Simulation summary

compound	symmetry	functional	result
NiCo2SnO6	C2/m	r2SCAN+U+rVV10	density 6.17 g/cm³; energy above competing phases 93 meV/atom; states at Fermi level 0.12 per eV per atom
MgVCrCuZnSn	P4/mmm	DFT (r2SCAN)	density 6.49 g/cm³; energy above competing phases 170 meV/atom; cohesive energy 3.07 eV/atom; states at Fermi level 0.44 per eV per atom
Sn2Ge	No. 12	DFT (r2SCAN)	density 5.56 g/cm³; energy above competing phases 34 meV/atom; cohesive energy 3.43 eV/atom; states at Fermi level 0.02 per eV per atom
ordered Mg0.5Cd0.5S	No. 10	r2SCAN+rVV10	density 3.41 g/cm³; cohesive energy 3.50 eV/atom
ErMo3	No. 85	DFT (r2SCAN)	density 9.68 g/cm³; energy above competing phases 105 meV/atom; states at Fermi level 0.73 per eV per atom
SrMn(CO3)2	No. 4	r2SCAN+U	density 3.63 g/cm³; energy above competing phases 41 meV/atom
CuCoAuSe3	No. 129	r2SCAN+rVV10	density 7.35 g/cm³; energy above competing phases 255 meV/atom; cohesive energy 3.52 eV/atom; states at Fermi level 0.55 per eV per atom
BaCdInBi2	No. 166	r2SCAN+rVV10	density 7.28 g/cm³; energy above competing phases 10 meV/atom; cohesive energy 2.79 eV/atom; states at Fermi level 0.03 per eV per atom
Cu5Si2S	Cmcm	DFT (r2SCAN)	density 5.93 g/cm³; energy above competing phases 150 meV/atom; cohesive energy 4.03 eV/atom; states at Fermi level 0.22 per eV per atom
MgAuScSiS4	P1	r2SCAN+rVV10	density 4.35 g/cm³; energy above competing phases 81 meV/atom; cohesive energy 4.64 eV/atom; states at Fermi level 0.14 per eV per atom
La4CuMn3P3O4Te	No. 25	DFT (r2SCAN)	density 5.85 g/cm³; energy above competing phases 27 meV/atom; cohesive energy 5.51 eV/atom
SrAgNbO4	No. 66	DFT (r2SCAN)	density 5.48 g/cm³; energy above competing phases 42 meV/atom; cohesive energy 5.71 eV/atom